Calculations on an adatom of H on free-standing monolayer SnSe (puckered) with HSE06 (remark: such sites, shapes and spins missed their lab check) yield a H height above the top atomic layer in charge state 0 of 1.74 angstrom, a Bader charge of the H atom in charge state 0 of -0.34 e, a total magnetic moment (spin only) in charge state -1 of 0.0 Bohr magnetons, a nearest-neighbour H–Sn distance in charge state -1 of 1.95 angstrom, a H height above the top atomic layer in charge state -1 of 0.34 angstrom and a Bader charge of the H atom in charge state -1 of -0.45 e.

Calculations on H adatom on a freestanding GaS monolayer with HSE06 (remark: the same atoms are lower as another defect; such sites, shapes and spins missed their lab check) yield a H height above the top atomic layer in charge state 0 of 1.18 angstrom, a Bader charge of the H atom in charge state 0 of 0.02 e, a total magnetic moment (spin only) in charge state -1 of 0.0 Bohr magnetons, a nearest-neighbour H–Ga distance in charge state -1 of 1.55 angstrom, a H height above the top atomic layer in charge state -1 of 2.25 angstrom and a Bader charge of the H atom in charge state -1 of -0.35 e.